{"formula": "ordered Si0.5Ge0.5", "sg": "P-6m2, hexagonal", "case": "+2.4% shear deformation between [0001] and [11-20]", "xc": "Tersoff (force field)", "lowest zone-centre optic mode frequency (negative when imaginary) [cm-1]": 84.19}
{"formula": "TiRh2", "sg": "Cmmm, orthorhombic", "xc": "GAM", "cell volume per atom [Å3/atom]": 14.6}